With harmonic transition-state theory on optB88-vdW//rev-vdW-DF2, we obtain for the reaction AlH(acac)* → AlH* + acac* on Co(0001) (acac: acetylacetonate) (remark: the same calculation in rev-vdW-DF2 missed its lab check on barriers) a log10 of the forward rate constant in s⁻¹ at 200 °C of -5.2, a log10 of the forward rate constant in s⁻¹ at 300 °C of -2.4, a log10 of the forward rate constant in s⁻¹ at 400 °C of -0.3 and a log₁₀(k_−1/s⁻¹), reverse step, per site with θ = 1 for each reacting adsorbate, T = 300 °C of 10.8.